- PbMgI4 (C2/m, #12), (100)-oriented surface: DD-RSH-CAM, with the vacuum from r2SCAN+rVV10 ionisation energy by DD-RSH-CAM at the most stable face 6.44 eV, electron affinity by DD-RSH-CAM 2.80 eV
- Be7Te5Se2 (P2_1, #4), (100)-oriented surface: DD-RSH-CAM, with the vacuum from r2SCAN ionisation energy by DD-RSH-CAM at the most stable face 5.87 eV, electron affinity by DD-RSH-CAM 2.44 eV
- BeSnI4 (Cm, #8), (001)-oriented surface: DD-RSH-CAM, with the vacuum from r2SCAN+rVV10 ionisation energy by DD-RSH-CAM at the most stable face 5.83 eV, electron affinity by DD-RSH-CAM 2.78 eV